First-principles data

r2SCAN predicts that W2Re10C7 (P-6m2) has a shear modulus of 285 GPa and an E of 698 GPa.
r2SCAN predicts that an Al3CrO6(0001) slab (R-3) has a valence band maximum below the vacuum level of 5.53 eV.
r2SCAN predicts that Fe7Al (R-3m) has a maximum local magnetic moment of 2.80 μ_B, a volume magnetization μ0M of 2.20 T, a Fermi-level spin polarization magnitude of 41 % and an energy of the lowest non-ferromagnetic order relative to the ferromagnetic state of 144 meV per magnetic atom.
r²SCAN+rVV10 predicts that Ti2WO7 (P-1) has a magnetic moment per atom of 0.00 μB/atom.